Formula, Symmetry, System, Functional, Remark, F 1s BE shift referenced to the fluorine-on-carbon defect with charge +1 [eV]
4H-silicon carbide, P6_3mc, "pair made of a carbon-on-silicon antisite and a fluorine-on-carbon substitution, 4H polytype, charge +3, on the Si site with 4 C at 1.88 to 1.89 Å and the C site with 4 Si at 1.88 to 1.90 Å, atom: F with 3 Si at 1.93 to 2.30 Å, part of the defect", HSE06 ΔSCF on r2SCAN geometries, "such values missed their lab check, which had only other elements", 0.91